amorphous In-Ga-Zn-O (In:Ga:Zn = 4:1:1), O vacancy holding one H (charge 0; with one electron trapped on metals)
functional: LAK on r2SCAN geometries
remark: not checked against measurements; a learned potential made the glass; such forms are almost never the stable ones; most sites may ionize in a larger cell; some sites aren't minima in HSE06; some sites ionize in HSE06; some sites have a separate and much higher structure than the next lower charge's
total In, Ga and H hyperfine broadening of the ESR signal (1σ), average of 10 sites: 218.5 mT
total In, Ga and H hyperfine broadening of the ESR signal (1σ), lowest of 10 sites: 81.6 mT
σ of the entire EPR pattern (In, Ga and H hfs), max of 10 sites: 502.7 mT
1σ dispersion across 10 sites of the root-mean-square width of the complete electron paramagnetic resonance spectrum from In, Ga and H hyperfine couplings: 138.1 mT

gallium zinc oxide (amorphous, 1 Ga per 5 Zn), O vacancy holding one H (charge 0; with one electron trapped on metals)
functional: LAK on r2SCAN geometries
remark: not checked against measurements; a learned potential made the glass; such forms are almost never the stable ones; most sites may ionize in a larger cell; some sites aren't minima in HSE06
total In, Ga and H hyperfine broadening of the ESR signal (1σ), average of 25 sites: 41.9 mT
total In, Ga and H hyperfine broadening of the ESR signal (1σ), lowest of 25 sites: 0.5 mT
σ of the entire EPR pattern (In, Ga and H hfs), max of 25 sites: 144.9 mT
1σ dispersion across 25 sites of the root-mean-square width of the complete electron paramagnetic resonance spectrum from In, Ga and H hyperfine couplings: 45.4 mT

amorphous In-Ga-Zn-O (In:Ga:Zn = 1:1:2), O vacancy with one H 3.4 Å away (charge 0; as H on metal; the missing O was bonded to 1 Ga and 3 Zn; the metals nearest to the vacant site are Zn at 1.8 Å, Ga at 1.8 Å, Zn at 2.9 Å, Zn at 3.4 Å and Zn at 3.4 Å)
functional: HSE06 on r2SCAN geometries
remark: not checked against measurements; a learned potential made the glass; this form is never the stable one in HSE06
root-mean-square width of the entire electron spin resonance spectrum arising from indium, gallium and hydrogen hyperfine interactions: 39.8 mT
RMS field spread σB of the whole In, Ga and H EPR hyperfine pattern about its center of gravity (largest single-nucleus contribution excluded): 6.1 mT
fractional spin participation ratio in a supercell of approximately 160 atoms: 0.041